Computed values

Calculations on MnGeO₃ ilmenite (-1% biaxial strain parallel to (0001)) with r2SCAN+rVV10 yield a magnetization M of 0.0 μB/atom.
Calculations on Ba₂CoZnN (P4/mmm, tetragonal) with hybrid DFT (HSE06) yield a bulk elastic modulus of 56 GPa.
Calculations on MgInF₅ (Immm, orthorhombic) with DFT (PBEsol) yield a G_Hill of 29.53 GPa, a VRH-averaged elastic modulus E of 78.88 GPa, a Poisson's ratio νH in the Hill approximation of 0.336, a longitudinal wave velocity of the polycrystalline aggregate of 5.446 km s⁻¹ and a polycrystalline transverse sound velocity of 2.708 km s⁻¹.
Calculations on scheelite LuNbO₄ (I4₁/a, tetragonal) with MACE-MPA-0 (machine-learned potential) yield an E_f of -3.3 eV atom⁻¹.
With DFT (r2SCAN), we obtain for AuCd-type MoPt (-1.5% biaxial strain parallel to (001)) a volume per atom of 15 Å^3/atom.
Calculations on Rb₂K₂MgP₂ (R3̄m, rhombohedral) (fixed Rb₂K₂CdP₂ cell) with DFT (PBEsol) yield a C33 of 37.89 GPa, a C44 of 5.02 GPa, a Poisson's ratio νH in the Hill approximation of 0.307, a longitudinal wave velocity of the polycrystalline aggregate of 3.496 km s⁻¹, a polycrystalline transverse sound velocity of 1.847 km s⁻¹ and a θD from the mean sound velocity of 184.2 K.
Calculations on Pd3Pt3Si8 (P2/m) with DFT (r2SCAN) yield a density ρ of 8.444 g cm⁻³, an average nearest-neighbor distance of 2.467 Å, a length of lattice vector a of 6.659 Å, a b lattice parameter of 3.818 Å, a cell parameter along the c axis of 9.012 Å and a β (conventional cell) of 104.3 degrees.
With optPBE-vdW, we obtain for SrPbCl₆ (R3̄, rhombohedral) (remark: without LO-TO splitting) a highest Γ-point phonon frequency of 254 cm⁻¹.